Calculated properties

crystal; space group; system; method; remark; result
Si₀.₅Ge₀.₅ biaxially strained to match the underlying Si(001) substrate; -; "Ge atom (bonded to 3 Si at 2.37 to 2.40 Å and 1 Ge at 2.44 Å; 3.9 Å from the defect's centre; 4.9 Å into the Si0.5Ge0.5 from the interface) at a Ge vacancy (charge 0; 2.1 Å into the Si0.5Ge0.5 from the interface) in a stack"; HSE; one small model of the interface; ground-state IAO charge of Ge -0.07 e
adsorbed Al monomer on Au(111) stretched biaxially by 3%; -; -; r2SCAN+rVV10; "this method missed its lab check on metal adatoms; one such structure, met by chance"; atomic adsorption energy with respect to the isolated atom, once incorporated into or reconstructing the surface -4.193 eV
amorphous In2O3; -; "O atom (bonded to 4 In; 3.93 Å from the defect) at interstitial H (charge -1; as H on metal; nearest metals In at 1.9 Å, In at 2.0 Å, In at 2.8 Å, In at 3.0 Å and In at 3.3 Å)"; r²SCAN; "not checked against measurements; a learned potential made the glass; usually not the lowest form at this charge; without the cell's charged background, about 0.2 eV higher per unit of positive charge; with the core hole its sign may differ"; "initial-state contribution to the O 1s binding energy shift from the average over O atoms in the defect-free film 0.44 eV; ΔE_B(O 1s, initial state) with respect to the same site in the defect-free cell 0.09 eV"
(2×1) Si₀.₅Ge₀.₅(100) with one chlorine atom chemisorbed on each atom of the surface dimers; -; "etch step (*Si)SiCl3 → *SiCl + SiCl2(g) (SiCl2 leaving; once the site has reacted with 2 HCl), Si site (starting bonds Cl 2.04, Cl 2.04, Cl 2.04, Si 2.38 Å) whose 2.04 Å and 2.38 Å bonds are both broken, cell area 1.22 nm²"; r2SCAN+rVV10; "includes the strain of a crowded layer; one random arrangement of the alloy"; "Si-Cl distance at the transition state (a bond that the reaction forms) 2.12 Å; scissile Si–Cl bond length in the transition structure 2.97 Å; scissile Si–Si bond length in the transition-state geometry 3.00 Å"
the gas-phase dissociative ionization e⁻ + Fe(C6H6)(C4H6) → Fe(C6H6) + 1,3-C4H6⁺ + 2 e⁻; -; ligand: butadiene; PBE0-D3(BJ)//ωB97X-D3(BJ); "not checked against measurements; the double hybrid and the other functionals disagree"; thermochemical onset at 0 K 10.80 eV
Ga-Zn-O in the amorphous phase (Ga:Zn at. ratio 2:1); -; "O atom (of a hydroxyl; neighbours Ga at 1.87 Å (which has 4 O), Ga at 1.96 Å (3 O); H at 0.969 Å; 0.97 Å from the defect) at an O vacancy holding two H (charge +2; as one H on metal and a hydroxyl; the missing O was bonded to 2 Ga and 1 Zn; nearest metals Ga at 1.8 Å, Ga at 1.9 Å, Zn at 3.2 Å, Ga at 3.4 Å and Ga at 3.5 Å)"; LAK on r2SCAN geometries; "such values missed their lab check; a learned potential made the glass; the sign means little, as η is near 1"; "¹⁷O C_Q 7.61 MHz; EFG asymmetry parameter η 0.90"
hydroxylated α-cristobalite SiO₂(101) (single silanols, 4.9 OH/nm²); -; band of the antisymmetric deformation of CH3 bonded to Si (6 modes per cell) at the reacting site before the step O-SiMe3* + Al2Me6 → O-Al2Me5* + SiMe4 (earlier: SiMe3(NMe2) binds at O-H and loses NMe2 as HNMe2), 1.6 nm² surface cell; r2SCAN+rVV10; not checked against measurements; infrared intensity I_⊥ (per cell, field perpendicular to the surface plane) 12 km/mol
reaction of water with Si(SiH₃)₃-F (a cluster model for silicon previously etched with a halogen) that breaks the Si-F bond in aqueous solution; -; no additional explicit H2O molecules, 1 mol/L etchant, direct route without an adduct; LC-ωPBE-D3(BJ)/SMD//B3LYP-D4; "this method missed its lab check; the change with temperature is unreliable"; "log10(k_Eyring/s⁻¹) per bond at 80 °C in pure water -7.1; log10(k_Eyring/s⁻¹) per bond at 160 °C in pure water -4.2"
3C-SiC; F-43m; Se on C's site, charge +2; r2SCAN + T-matrix; "not checked against measurements; the defect's scattering is probably a little low; a charged defect's resonance can depend on the cell's size"; first (lowest) phonon-scattering resonance frequency, from phase shifts, whether sharp or broad 5.5 THz
amorphous In-Ga-Zn oxide (In:Ga:Zn = 2:1:1); -; "In atom (bonded to 6 O; to 5 O without the defect; 3.45 Å from the defect) at interstitial H (charge -1; as a hydroxyl; nearest metals Zn at 2.6 Å, In at 2.7 Å, In at 3.0 Å, In at 3.1 Å and In at 3.1 Å)"; LAK on r2SCAN geometries; "such values missed their lab check, which had only other elements; a learned potential made the glass; metals trap two of the electrons, and in HSE06 such forms are almost never as stable as charge +1; includes a lasting rearrangement of the glass"; ¹¹⁵In nuclear quadrupole coupling constant (C_Q) 190 MHz
fluorinated monoclinic HfO₂(1̄11) surface at a F coverage of 18.3 nm⁻²; -; "reaction Hf(NMe3)* + NMe3(g) → Hf(NMe3)2* at a top Hf atom (originally bonded to 6 F; already out on the surface, 6.3 Å from its lattice site), 1.31 nm² cell of a rebuilt version of the surface"; ωB97M-V//r2SCAN+rVV10; "not checked against measurements; includes a rearrangement of the surface; the surface has many rebuilt forms, and lower ones may exist; the surface is metastable, as it has a lower form"; reaction energy for uptake of the ligand -1.36 eV
Ru(0001), with a quarter layer of O in hcp hollows (2×2); -; Cl atom (bonded to W, and to 2 Ru of the surface) of intact adsorbed WCl5, coverage 0.99 per nm²; PBEsol ΔSCF on r2SCAN+rVV10 geometries; its lab check passed, but had no case like this; Cl 2p3/2 core-level binding energy (CLBE, Fermi-level reference, aligned to one measured peak) 199.11 eV
CH₃CH(CH₃)NCHCH/NiAl(100) (Al-terminated); -; -; optB88-vdW//rev-vdW-DF2; the same calculation in rev-vdW-DF2 missed its lab check; reaction energy to form it from the gases CH₄, NH₃ and H₂ 2.29 eV
amorphous InGaZnO_x (In/Ga/Zn molar ratio 2/3/1); -; "O atom (bonded to 2 In and 1 Ga; 3.04 Å from the defect) at an O vacancy (charge 0; the missing O was bonded to 2 In and 2 Ga; nearest metals In at 1.9 Å, Ga at 1.9 Å, Ga at 2.4 Å, In at 2.4 Å and In at 3.6 Å)"; LAK on r2SCAN geometries; "such values missed their lab check; a learned potential made the glass"; ¹⁷O C_Q 5.50 MHz
beta-Si3N4; P63/m; As on N's site, 6h N site, charge -2, As relaxed off the site, no free-carrier scattering, 1e20 defects/cm³, averaged over directions; r2SCAN + T-matrix and Boltzmann transport; "this method missed its lab check on dopants that give free carriers; the defect's scattering is probably a little low; may not be converged in the phonon mesh; this method makes the pure crystal's conductivity far too high"; "lattice thermal conductivity (LTC) at T = 200 K 87.8 W m⁻¹ K⁻¹; lattice thermal conductivity (LTC) at T = 400 K 50.7 W m⁻¹ K⁻¹; lattice thermal conductivity (LTC) at T = 600 K 38.3 W m⁻¹ K⁻¹"
cubic yttrium sesquioxide; -; F incorporated on the O sublattice neighboring a vacancy on the O sublattice (FO–VO), charge 0, spin 1/2, about C1 symmetry, nucleus: Y with 4 O at 2.22 to 2.35 Å and 1 F at 2.58 Å, with the most spin; PBEsol on HSE06 geometries; "hardly checked against measurements for such a metal; the orbital term is left out, and may be large; the isotropic part lacks core polarization"; "isotropic HFCC of ⁸⁹Y -25.1 MHz; anisotropic ⁸⁹Y hyperfine parameter b (A∥ = a + 2b) -4.25 MHz"